GGA-PBEsol gives the (11-20) surface of Zr2CS MAX phase in P63/mmc (5.1 Å film) a work function of 3.44 eV.
revPBE predicts that the (010) surface of PtPdGeSi in Pmc21, no. 26 (thickness t = 12.2 Å) has a work function of 4.02 eV.